Calculated properties

Calculations on the reaction cyclo[CCH2CH2CHCCHCH2CH]* → cyclo[CCCH2CH2CCHCH2CH]* + H* on Ir(111) with rev-vdW-DF2 (remark: not checked against measurements) yield a reaction energy (each species adsorbed separately) of -0.29 eV.
With HSE06 on r2SCAN+rVV10 geometries, we obtain for a T-phase (P42/nmc) ZrO$_2$ (001) film with 6 layers of metal ions and vacuum on both sides (indexed in a 3.6 × 3.6 × 5.2 Å basis, double-sided HCl adsorption, 1 per side per 26 Å² cell) (remark: not checked against measurements; the film left that phase as it relaxed, and what it became depends on the search; sensitive to the arrangement of H; the k-mesh can miss a band edge) an ionisation energy (mean of both faces) of 8.58 eV, an electron affinity (mean of both faces) of 3.75 eV and a calculated band gap (counting any surface states) of 4.83 eV.
Calculations on an O atom (bonded to H and O, and to Hf of the surface; donating an H bond to O) of intact adsorbed H2O2 on amorphous HfO2 with 6.7 OH per nm² (coverage 0.84 per nm²) with HSE06 ΔSCF on r2SCAN+rVV10 geometries (remark: not checked against measurements; one small patch, and a learned potential made the glass; less sure, as electrons probably drifted into a level that the hole pulls down) yield a core-level O 1s binding-energy shift (relative to O bonded to H and O in gaseous H2O2) of -2.56 eV.
With HISS, we obtain for a Si dangling bond (backed by two N and one O) near the interface of Si2N2O on Si(001) (3.5 Å into the amorphous Si2N2O from interface 1, total charge 0, reaction: Si• + HCl → Si-Cl + H) (remark: one path at one site in one model; an end point may not be fully relaxed; the products have a lower arrangement; not checked against measurements) an energy of the final state relative to the neutral dangling bond alone and HCl in the gas of 1.25 eV.
With ωB97M-V//r2SCAN+rVV10 with a CCSD(T) cluster correction, we obtain for the etch step (*O)3Si(OH) + HF(g) + H2O(g) → (*O)2SiF(OH) + *OH + H2O(g) (HF breaking the Si-O back bond, with H2O as the proton's relay) on OH-terminated α-cristobalite SiO$_2$(101) (4.9 single silanols/nm²) (A = 1.63 nm² per surface cell) (remark: r2SCAN+rVV10 missed its lab check on barriers) an activation barrier (from the adsorbed state) of 1.23 eV, a transition-state energy (relative to the separated reactants) of 0.08 eV and a reverse barrier (from the adsorbed products) of 0.49 eV.
Calculations on an O atom (bonded to 1 In and 3 Ga; to 1 In and 2 Ga without the defect; 3.19 Å from the defect) at interstitial H (charge +1; as a hydroxyl; nearest metals Zn at 2.2 Å, Zn at 2.4 Å, In at 2.5 Å, Ga at 2.7 Å and Ga at 2.8 Å) in amorphous InGaZnO$_4$ (a-InGaZnO$_4$) with LAK on r2SCAN geometries (remark: such values missed their lab check; a learned potential made the glass; the sign means little, as η is near 1) yield a quadrupole coupling C_Q of ¹⁷O of 2.67 MHz.
With r2SCAN on r2SCAN+rVV10 geometries, we obtain for a C atom (in C6H19N2Si, which has no bond to the surface; bonded to 3 H and Si; C-Si 1.85 Å) of reacted SiMe2(NMe2)2 (turned into C6H19N2Si (with H from the slab, with no bond to the surface)) on surface-hydroxylated anatase TiO$_2$(001) (4.7 OH_t/nm²) (adsorption density 0.78 nm⁻²) (remark: the real surface's full reconstruction is left out; other products may be lower) a Bader charge of C (ground state) of -0.81 e, a Bader charge of C (with the core hole, counting its charge) of -1.44 e and an adsorbate's gain of Bader electrons with the core hole (which overstates the charge transfer) of 0.06.
Calculations on gaseous SnBrI2 (name: bromodiiodotin) with ωB97X-D3(BJ) yield a Sn-Br distance of 2.468 Å, a Sn-I distance (center to ligand) of 2.646 Å, a smallest Br-Sn-I angle of 107 degrees, a largest Br-Sn-I angle of 108 degrees and a I-Sn-I angle of 110 degrees.